{"formula": "Sc₂LiO₃", "sg": "No. 141", "xc": "r2SCAN meta-GGA", "net moment [μB per atom]": 0.00}
{"formula": "Mg5In", "sg": "R32", "xc": "r2SCAN meta-GGA", "net moment [μB per atom]": 0.00}